Calculated properties

Sr₂CuO₂Br (R3̄m), temp. 300 K | r2SCAN meta-GGA | lattice thermal conductivity: 5.3 W/m-K | kL (no isotope scattering): 5.3 W/m-K | lattice thermal conductivity κL for 100 nm grains: 4.0 W/m-K | phonon thermal diffusivity: 3.2 mm²/s | constant-volume volumetric heat capacity ρc_v: 1.64 MJ/(m³ K) | heat-capacity-weighted mean anharmonic linewidth relative to frequency (%): 1.5
AuSiAs (C2) | r2SCAN meta-GGA (remark: signs depend on the cell's orientation) | nonlinear optical coefficient d23: -209 pm/V | nonlinear optical coefficient d16: 87.9 pm/V | nonlinear optical coefficient d22: -50.0 pm/V | nonlinear optical coefficient d14: 29.2 pm/V
K₂PdF₄ (C2/m), electrons as charge carriers | HSE06+SOC (remark: The electrons are so heavy that they may hop rather than move in bands, which the calculation assumes) | Seebeck coefficient at 900 K and a carrier concentration of 1e+18 cm⁻³: -829 uV/K | Seebeck coefficient at 900 K and a carrier concentration of 1e+19 cm⁻³: -631 uV/K | Seebeck coefficient at 900 K and a carrier concentration of 1e+20 cm⁻³: -432 uV/K | Seebeck coefficient at 900 K and a carrier concentration of 1e+21 cm⁻³: -230 uV/K
BaLa2PtO5 (P4/mbm), Ba 3d core level, reference: barium, in space group 229 | r2SCAN meta-GGA | EB measured from E_VBM: 779.64 eV | core-level binding energy shift: -0.86 eV | core-level shift in the initial-state approximation: -2.50 eV | core-hole screening contribution to the binding energy shift: 1.64 eV